trigonal Cd<sub>2</sub>BiAsSe<sub>6</sub> [P31m, #157] by DFT (LDA) -> near-Fermi-level density of states (DOS, window half-width ≈ 0.2 eV) 0.687 states/eV per atom
orthorhombic Ta<sub>2</sub>Se<sub>5</sub> [Cmmm, #65] by DFT (LDA) (remark: doubtful: the average over energy may be far from the value at the Fermi level itself, and can even change the other way) -> near-Fermi-level density of states (DOS, window half-width ≈ 0.2 eV) 0.607 states/eV per atom
monoclinic Ta<sub>5</sub>SbAs<sub>3</sub> [Cm, #8], -1% (001) biaxial strain by DFT-r2SCAN -> near-Fermi-level density of states (DOS, window half-width ≈ 0.2 eV) 0.298 states/eV per atom
In2PAs [R-3m] by DFT-r2SCAN -> near-Fermi-level density of states (DOS, window half-width ≈ 0.2 eV) 0.500 states/eV per atom, ⟨v<sub>F</sub>⟩ 6.945 10⁵ m/s
NaCl-type scandium monobismuthide by DFT (LDA) -> near-Fermi-level density of states (DOS, window half-width ≈ 0.2 eV) 0.198 states/eV per atom, ⟨v<sub>F</sub>⟩ 6.553 10⁵ m/s
orthorhombic FeCoPdNi [Pmmm, #47], -1.5% (100) biaxial strain by DFT-PBEsol -> near-Fermi-level density of states (DOS, window half-width ≈ 0.2 eV) 0.760 states/eV per atom, DOS spin polarization near E<sub>F</sub> -59.69 %, highest spin magnetic moment among all atomic sites 2.843 Bohr magnetons, energy difference ΔE with respect to the unstrained lattice 4.896 meV atom⁻¹, average of the two in-plane principal stresses (tension taken as positive) -4.360 GPa
orthorhombic ordered Zr<sub>0.5</sub>Ti<sub>0.5</sub>Si<sub>2</sub> [F222, #22], uniaxial strain ε = -2.4% along [100] by DFT-PBEsol -> near-Fermi-level density of states (DOS, window half-width ≈ 0.2 eV) 0.359 states/eV per atom
monoclinic SiSI<sub>2</sub> [C2/m, #12] by DFT-PBE -> near-Fermi-level density of states (DOS, window half-width ≈ 0.2 eV) 0.442 states/eV per atom
monoclinic Na<sub>2</sub>CrFeF<sub>6</sub> [C2/m, #12], -1% (001) biaxial strain by DFT-PBE -> near-Fermi-level density of states (DOS, window half-width ≈ 0.2 eV) 0.458 states/eV per atom, DOS spin polarization near E<sub>F</sub> -19.09 %, highest spin magnetic moment among all atomic sites 3.272 Bohr magnetons, energy difference ΔE with respect to the unstrained lattice 0.787 meV atom⁻¹, average of the two in-plane principal stresses (tension taken as positive) -1.008 GPa
SnGe6Si [Cm], +1.5% biaxial strain in the (001) plane by GFN1-xTB (tight binding) -> near-Fermi-level density of states (DOS, window half-width ≈ 0.2 eV) 0.066 states/eV per atom, energy difference ΔE with respect to the unstrained lattice 3.572 meV atom⁻¹, average of the two in-plane principal stresses (tension taken as positive) 1.492 GPa
tetragonal Pb<sub>2</sub>ZnS<sub>2</sub>Te [I4mm, #107] by DFT-PBE -> near-Fermi-level density of states (DOS, window half-width ≈ 0.2 eV) 0.201 states/eV per atom
TiPtSTe3, sheet, -1.5% biaxial strain in its plane by DFT-PBEsol -> near-Fermi-level density of states (DOS, window half-width ≈ 0.2 eV) 0.296 states/eV per atom, energy difference ΔE with respect to the unstrained lattice 4.230 meV atom⁻¹, mean in-plane 2D stress (positive = tensile) -1.073 N/m
HfZr2TiN4 [Pmm2], +0.75% uniaxial strain along [100] by DFT-PBE -> near-Fermi-level density of states (DOS, window half-width ≈ 0.2 eV) 0.373 states/eV per atom, energy difference ΔE with respect to the unstrained lattice 0.686 meV atom⁻¹, tension-positive uniaxial stress 2.542 GPa
AuCoC4 [R-3m, no. 166], lattice parameters set to CoNiC4 values by DFT-r2SCAN -> near-Fermi-level density of states (DOS, window half-width ≈ 0.2 eV) 0.204 states/eV per atom
vanadium aluminium carbide MAX phase by DFT-PBE -> near-Fermi-level density of states (DOS, window half-width ≈ 0.2 eV) 0.578 states/eV per atom
L12 Ni3Ge [Pm-3m] by DFT-PBE (remark: doubtful) -> near-Fermi-level density of states (DOS, window half-width ≈ 0.2 eV) 0.498 states/eV per atom
trigonal ordered W<sub>0.5</sub>Mo<sub>0.5</sub>N [P-3m1, #164], -0.5% (0001) biaxial strain by DFT-PBEsol -> near-Fermi-level density of states (DOS, window half-width ≈ 0.2 eV) 0.434 states/eV per atom, ⟨v<sub>F</sub>⟩ 7.468 10⁵ m/s, energy difference ΔE with respect to the unstrained lattice 0.999 meV atom⁻¹, average of the two in-plane principal stresses (tension taken as positive) -3.639 GPa
orthorhombic CuZnS<sub>2</sub> [Pmc2<sub>1</sub>, #26] by DFT-PBE -> near-Fermi-level density of states (DOS, window half-width ≈ 0.2 eV) 0.674 states/eV per atom
tetragonal LaCo<sub>2</sub>As<sub>2</sub> [I4/mmm, #139] by DFT-PBE -> near-Fermi-level density of states (DOS, window half-width ≈ 0.2 eV) 0.601 states/eV per atom, DOS spin polarization near E<sub>F</sub> 3.61 %, highest spin magnetic moment among all atomic sites 0.789 Bohr magnetons, direction-averaged Drude plasma frequency 3.829 eV, Drude plasma frequency for light polarized in the basal plane 3.429 eV, intraband plasma frequency ω<sub>p</sub> (E ∥ c) 4.525 eV
Zr3BC2 [I4/mmm], at 16 GPa by DFT-PBE -> near-Fermi-level density of states (DOS, window half-width ≈ 0.2 eV) 0.267 states/eV per atom
rhombohedral Sb [R-3m], -1% biaxial strain in the (0001) plane by r2SCAN+D4 (remark: doubtful: the k-mesh, or the interpolation on it, may be too coarse) -> near-Fermi-level density of states (DOS, window half-width ≈ 0.2 eV) 0.087 states/eV per atom
trigonal RuCoNiSi<sub>6</sub> [P3m1, #156], uniaxial strain ∥ [11-20]: +2%, transverse dimensions constant by DFT-PBE -> near-Fermi-level density of states (DOS, window half-width ≈ 0.2 eV) 0.380 states/eV per atom, energy difference ΔE with respect to the unstrained lattice 3.769 meV atom⁻¹, tension-positive uniaxial stress 4.541 GPa
cubic PdCuNiSn [F-43m, #216] by SCAN -> near-Fermi-level density of states (DOS, window half-width ≈ 0.2 eV) 0.481 states/eV per atom, ⟨v<sub>F</sub>⟩ 7.331 10⁵ m/s
orthorhombic B<sub>4</sub>N<sub>3</sub>As [Pmm2, #25], with the lattice vectors of B<sub>4</sub>N<sub>3</sub>P by PBE+D3(BJ) -> near-Fermi-level density of states (DOS, window half-width ≈ 0.2 eV) 0.056 states/eV per atom